Within HSE06 on r²SCAN geometries, an O atom (bonded to 2 In and 2 Zn; 3.47 Å from the defect) at an O vacancy (charge 0; the missing O was bonded to 1 Ga and 2 Zn; nearest metals Ga at 1.4 Å, Zn at 1.8 Å, Ga at 2.9 Å, Zn at 3.1 Å and Ga at 3.8 Å) in InGaZnO4 in a low-density amorphous state at 5.53 g/cm³ (remark: such values missed their lab check; a learned potential made the glass) is found to have a ¹⁷O NMR quadrupolar coupling parameter C_Q of -3.32 MHz.